Computed values

compound; symmetry; case; functional; remark; lowest resonance frequency in phonon scattering from the phase shifts, including broad resonances [THz]
ZnInGaO4; R3m; O vacancy, ordered structural model, O site with 1 Ga and 3 Zn nearest neighbors, q = +2; r²SCAN + T-matrix; "not checked against measurements; the defect's scattering is probably a little low; a charged defect's resonance can depend on the cell's size; the real, disordered material conducts heat much less well; a lower structure may have been missed; this charge state may not be the stable one"; 2.3